Simulation summary

[DFT-HSE06] CuCd2GaSe4 in I-42m: computed lowest direct bandgap = 1.32 eV
[DFT-r2SCAN] ilmenite CdSnO3 in R-3 (remark: no self-trapped carrier was found): electron self-trapping energy = 0.00 eV, self-trapping energy EST of an electron polaron on a metal or metalloid atom = 0.00 eV
[r2SCANh] InGa28Al3O48 in P1: magnetization M = 0.0 μB per atom
[DFT-HSE06] Mg3TeO6 in R-3: computed bandgap = 5.2 eV